| formula | space group | system | method | remark | defect formation enthalpy ΔH<sub>f</sub> [eV] |
|---|---|---|---|---|---|
| Li2TaNbO6 | R3 | neutral Li-on-Nb antisite, 40-atom cell, from the pure elements | DFT (PBE) | doubtful: it includes the strain energy of another functional's geometry | 12.46 |
| ordered W<sub>0.25</sub>Mo<sub>0.75</sub>Te<sub>2</sub> | Imm2 | neutral V<sub>Mo</sub> (site 1 of 2), 24-atom host supercell, chemical potentials taken from the elemental phases | optB88-vdW | doubtful: it includes the strain energy of another functional's geometry | 2.49 |
| Mg<sub>2</sub>Zn<sub>2</sub>S<sub>3</sub>Se | P3m1 | neutral V<sub>Se</sub>, 32-atom host supercell, chemical potentials taken from the elemental phases | DFT (PBEsol) | - | 3.62 |
| GaAl<sub>5</sub>P<sub>6</sub> | C222 | neutral Al<sub>P</sub> (next to 3 Al and 1 Ga), 24-atom host supercell, chemical potentials taken from the elemental phases | SevenNet-0+D3(BJ) (machine-learned potential) | - | 2.71 |
| Al<sub>4</sub>Te<sub>2</sub>SeS | P3m1 | neutral Se<sub>S</sub>, 32-atom host supercell, chemical potentials taken from the elemental phases | PBE+D3(BJ) | - | 0.30 |
| BP | I-4m2 | neutral P<sub>B</sub>, +1.6% biaxial (001) strain, 32-atom supercell, P-rich conditions | PET-OMat-S+D3(BJ) (machine-learned potential) | - | 1.38 |
| ordered Mg<sub>0.5</sub>Zn<sub>0.5</sub>O | P3m1 | neutral F<sub>i</sub>, 36-atom host supercell, chemical potentials taken from the elemental phases | BLYP | doubtful: it includes the strain energy of another functional's geometry | 0.01 |
| Ta<sub>6</sub>InPb | Pm-3 | neutral In<sub>Pb</sub>, 32-atom host supercell, chemical potentials taken from the elemental phases | SevenNet-0 (machine-learned potential) | - | -0.50 |
| LiBiSe<sub>2</sub> | R-3m | neutral Li<sub>Bi</sub>, 28-atom host supercell, chemical potentials taken from the elemental phases | LAK | doubtful: it includes the strain energy of another functional's geometry | 0.02 |
| AlNbN<sub>2</sub> | R-3m | neutral V<sub>Nb</sub>, 28-atom host supercell, chemical potentials taken from the elemental phases | revTPSS | doubtful: it includes the strain energy of another functional's geometry | 2.82 |
| In2AlP3 | P3m1 | neutral P vacancy (next to 3 Al and 1 In), 24-atom cell, from the pure elements | DFT (PBE) | - | 3.37 |
| WC-type TaN | - | neutral N<sub>i</sub>, 36-atom supercell, N-rich conditions | DFT-LDA | doubtful: it includes the strain energy of another functional's geometry | 3.03 |
| Pb<sub>2</sub>HfTiO<sub>6</sub> | Pmm2 | neutral Ti<sub>Pb</sub>, 30-atom host supercell, chemical potentials taken from the elemental phases | DFT (PBEsol) | - | -1.17 |
| Sr<sub>3</sub>VMnO<sub>8</sub> | R3m | neutral Vac<sub>Sr</sub> (site 1 of 3), 26-atom host supercell, chemical potentials taken from the elemental phases | r2SCAN meta-GGA | doubtful: it includes the strain energy of another functional's geometry | 8.57 |
| beta-Si3N4 | P63/m | neutral Li interstitial, 28-atom cell, Si-rich | MACE-MPA-0 (machine-learned potential) | - | -0.91 |
| ordered Zr<sub>0.5</sub>Ti<sub>0.5</sub>N | R-3m | neutral V<sub>Ti</sub>, 28-atom host supercell, chemical potentials taken from the elemental phases | r2SCAN meta-GGA | doubtful | 2.80 |
| BiMn<sub>2</sub>SbO<sub>6</sub> | R3 | neutral Cu<sub>i</sub>, 30-atom host supercell, chemical potentials taken from the elemental phases | DFT (PBEsol) | - | 2.16 |
| ordered AlSe<sub>0.5</sub>S<sub>0.5</sub> | R3m | neutral V<sub>S</sub>, 28-atom host supercell, chemical potentials taken from the elemental phases | PBE+D3(BJ) | - | 3.89 |
| In<sub>2</sub>AlSb<sub>3</sub> | P3m1 | neutral V<sub>Al</sub>, 24-atom host supercell, chemical potentials taken from the elemental phases | PET-OMat-S (machine-learned potential) | - | 2.07 |
| In3AlO6 | R3 | neutral In vacancy (site 3 of 3), 40-atom cell, from the pure elements | optB88-vdW | doubtful: it includes the strain energy of another functional's geometry | 7.76 |
| ordered Sc<sub>0.625</sub>Al<sub>0.375</sub>N | P-6m2 | neutral V<sub>N</sub> (site 4 of 5), 48-atom host supercell, chemical potentials taken from the elemental phases | r2SCAN meta-GGA | - | 4.04 |
| Ta<sub>2</sub>NbAl<sub>9</sub> | C2/m | neutral V<sub>Al</sub> (site 2 of 4), 24-atom host supercell, chemical potentials taken from the elemental phases | PET-OMAD-S (machine-learned potential) | - | 2.19 |
| HfNb3O8 | R-3m | neutral Nb vacancy (site 2 of 2), 36-atom cell, from the pure elements | RPBE | doubtful: it includes the strain energy of another functional's geometry | -0.39 |
| ScInO<sub>3</sub> | R3c | neutral Cu<sub>i</sub>, 40-atom host supercell, chemical potentials taken from the elemental phases | r2SCAN meta-GGA | - | 4.26 |
| CuAu-ordered Ga<sub>0.5</sub>Al<sub>0.5</sub>As | - | neutral V<sub>Ga</sub>, 32-atom host supercell, chemical potentials taken from the elemental phases | PET-OMat-S+D3(BJ) (machine-learned potential) | - | 3.49 |
| ordered MoS<sub>1.5</sub>Se<sub>0.5</sub> | P3m1 | neutral S<sub>i</sub>, 24-atom host supercell, chemical potentials taken from the elemental phases | LAK | doubtful: it includes the strain energy of another functional's geometry | 4.21 |
| Mo<sub>2</sub>RuN<sub>3</sub> | Cc | neutral V<sub>Mo</sub> (site 2 of 2), 36-atom host supercell, chemical potentials taken from the elemental phases | DFT (PBEsol) | - | 1.03 |
| Zr<sub>3</sub>Si<sub>3</sub>N<sub>8</sub> | R3 | neutral V<sub>N</sub> (next to 3 Si), 28-atom host supercell, chemical potentials taken from the elemental phases | DFT (PBEsol) | - | 4.64 |
| ScGe<sub>2</sub>SbTe<sub>5</sub> | P3m1 | neutral Sc<sub>Sb</sub>, 36-atom host supercell, chemical potentials taken from the elemental phases | rev-vdW-DF2 | - | -2.54 |
| CuAl<sub>4</sub> | Immm | neutral V<sub>Al</sub> (next to 11 Al and 1 Cu), 35-atom supercell, Al-rich conditions | DFT (PBEsol) | - | 0.57 |
| CdZnSeTe | Cm | neutral Zn vacancy, under +2.25% of biaxial strain in the (11-20) plane (on the ordered crystal's own axes), 32-atom cell, from the pure elements | DFT (PBE) | - | 2.65 |
| LiYAgP<sub>2</sub> | P2/m | neutral Y<sub>Li</sub>, 30-atom host supercell, chemical potentials taken from the elemental phases | MACE-MPA-0 (machine-learned potential) | - | 0.51 |